1. amorphous InGaZnO4 of low density (5.53 g/cm³), O atom (bonded to 2 Ga and 1 Zn; 2.91 Å from the defect) at an O vacancy (charge 0; the missing O was bonded to 1 In, 1 Ga and 1 Zn; nearest metals Zn at 1.4 Å, Ga at 1.7 Å, In at 1.9 Å, Zn at 2.8 Å and Zn at 3.4 Å): HSE06 on r²SCAN geometries (remark: such values missed their lab check; a learned potential made the glass) quadrupole coupling C_Q of ¹⁷O 5.84 MHz